DFT results

r2SCAN+rVV10//rev-vdW-DF2 gives adsorbed Al(CH3)2Cl on IrAl(110) (mixed Al/Ir termination, CH3 precoverage 7.8 nm⁻²) (supercell area of 1.02 nm²) (remark: the same calculation in rev-vdW-DF2 missed its lab check on clean surfaces) an adsorption energy (negative if bound) of -0.76 eV.

rev-vdW-DF2 predicts that the reaction [CH3][N]1[SiH]2[N]([CH3])[C]12[CH3]* → [CH3][N]1[Si]2[N]([CH3])[C]12[CH3]* + H* on Co(0001) (remark: this method missed its lab check; it probably has a faster way to split) has an activation barrier from the adsorbed reactant of 0.00 eV and an energy of the transition state relative to the gas-phase reactant of -3.41 eV.

r2SCAN predicts that an arsenic-for-nitrogen substitution in wurtzite aluminum nitride (P6_3mc) (net magnetization 2 μB (q = +2), 1 μB (q = +1)) (remark: the spin is unsure; such values missed their lab check) has an emission width at 0 K (electron capture at charge +2) of 0.48 eV.

r2SCAN gives Ti on Al's site in PtAl2 (Fm-3m) (remark: not checked against measurements) a solution energy (against bulk Ti and bulk Al) of 0.45 eV.

TASK on r2SCAN geometries gives wurtzite CdS (P63mc) with In on 1.39% of the Cd sites (2.8×10²⁰ cm⁻³) (periodic array of neutral dopants, at the undoped r2SCAN+rVV10 lattice, no spin-orbit coupling) (remark: the same calculation in HSE06 missed its lab check) a rise of the absorption edge (undoped host with as many electrons in rigid bands) of 0.664 eV, an optical effective mass (undoped host with as many electrons in rigid bands) of 0.332 m_e and a unscreened plasma energy (undoped host with as many electrons in rigid bands) of 1.07 eV.

r2SCAN predicts that a Ga atom (bonded to 4 O; to 5 O without the defect; 3.00 Å from the defect) at interstitial H (charge -1; as H on metal; nearest metals Ga at 1.7 Å, In at 1.9 Å, Ga at 2.8 Å, Ga at 3.0 Å and Ga at 3.0 Å) in amorphous In-Ga-Zn oxide (In:Ga:Zn = 2:3:1) (remark: such values missed their lab check; a learned potential made the glass; usually not the lowest form at this charge) has a quadrupole coupling C_Q of ⁷¹Ga of 31.4 MHz and a field-gradient asymmetry η of 0.36.

PBE0-D3(BJ)/SMD//B3LYP-D4 with 12 explicit outer waters gives the ligand exchange reaction [Ti(H2O)6]³⁺ + H2PO4⁻ → [Ti(H2PO4)(H2O)5]²⁺ + H2O in water (ligand, in any protonation state: phosphate) (remark: the same calculation in ωB97M-V/SMD missed its lab check; the method's mean absolute error on like measurements is 3.3 log units) a log10 of the binding constant at 25 °C of 0.5.

LAK + defect scattering theory gives B on Al's site near Al on Ru's site in ruthenium aluminide (Pm-3m) (remark: not checked against measurements) a residual resistivity in the dilute limit of 10.9 μΩ cm per at.%.

r2SCAN+rVV10 predicts that antipolar orthorhombic (Pbca) Hf0.5Zr0.5O2 with Sc on 9.38% of the cation sites and P on 9.38% of the cation sites (stress-free, one quasi-random Hf13Zr13Sc3P3O64 cell) (remark: not checked against measurements) has an energy relative to the polar Pca21 phase of 48.8 meV per formula unit.

RPBE on rev-vdW-DF2 geometries predicts that one Pb atom on free-standing monolayer 1H-NbS2 with two S vacancies, one in each face and as close as they can be (remark: the same calculation in r2SCAN+rVV10 missed its lab check; a lower state that displaces an atom of the sheet isn't counted) has a binding energy (at its deepest site, against the free atom, positive if bound) of 3.25 eV and an energy relative to an adatom on the pristine sheet (at its deepest site) of 0.09 eV.

ωB97M-V/C-PCM//B3LYP-D4 gives the aqueous cleavage of the Ta-N bond of TaO(OH)2-NHTaO(OH)2 (a cluster model of the oxidised surface of a nitride of Ta) by F⁻ (3 further explicit waters, etchant at 1 mol/L, a path on which the metal first binds the new group) (remark: this method missed its lab check; the change with temperature is unreliable; the metal has fewer neighbors than in many solids, so may react far more easily than its film; the metal may hold too few waters; ωB97M-V's barriers on metals are below measured ones; forms with a further bridge, which can be much lower, were left out) a log10 of the Eyring rate per bond in s⁻¹ (80 °C, 1 mol/L of etchant) of 6.5.

r2SCAN+rVV10 predicts that an indium-for-zinc substitution in MgZnSe2 (P-4m2) (alloy with ordered site occupancies) has a distance from the In atom to its nearest neighbour, Se (charge +1) of 2.57 Å and a displacement of the In atom from the lattice site (charge +1) of 0.01 Å.

ωB97M-V/C-PCM//B3LYP-D4 predicts that the aqueous cleavage of the Cd-Te bond of Cd(OH)(H2O)2-TeH (a cluster model of CdTe) by H3PO4 (3 further explicit waters, etchant at 1 mol/L, a path on which the metal first binds the new group) (remark: this method missed its lab check; the change with temperature is unreliable; the metal has fewer neighbors than in many solids, so may react far more easily than its film; the metal may hold too few waters; ωB97M-V's barriers on metals are below measured ones) has a log10 of the Eyring rate per bond in s⁻¹ (80 °C, 1 mol/L of etchant) of 5.7 and a log10 of the Eyring rate per bond in s⁻¹ (160 °C, 1 mol/L of etchant) of 7.4.

r2SCAN+rVV10 predicts that a loss peak (mostly the bend of OH bonded to Si) in the infrared difference spectrum (after less before, reacting groups only, field normal to the surface, 20 cm-1 line width) of the step O-H* + (O)2Hf(C5H5)(NMe2)* → (O)3Hf(C5H5)* + HNMe2 (earlier: HfCp(NMe2)3 binds at O-H and loses NMe2 as HNMe2, then the grafted group loses NMe2 as HNMe2 to another O-H) on OH-terminated amorphous SiO2 (4.1 OH nm⁻²) (1.5 nm² surface cell) (remark: such values missed their lab check in r2SCAN+rVV10; one small patch, and a learned potential made the glass; the product may have lower forms) has a harmonic wavenumber of 1141 cm-1.

rev-vdW-DF2//r2SCAN+rVV10 predicts that the ligand transfer F* + AlCl(CH3)2 → CH3* + AlFCl(CH3), which hands CH3 to a top Al atom (originally bonded to 5 F) on (01-12) surface of α-AlF3 at its pentacoordinate site (1.92 nm² supercell) (remark: r2SCAN+rVV10 missed its lab check on barriers; a higher saddle may lie on the way; a lower path may exist; the saddle may be that of another motion) has an activation barrier (from the adsorbed state) of 0.75 eV, a transition-state energy (relative to the separated reactants) of -1.14 eV and a reverse barrier (from the adsorbed products) of 0.45 eV.

PBEsol on rescaled r2SCAN geometries gives an unsupported (110) film with a thickness of 0.47 nm, made of tantalum nitride (Fm-3m) (3-layer slab) (remark: functionals differ widely on its moments) a density of states at the Fermi level of 0.583 states/(eV atom).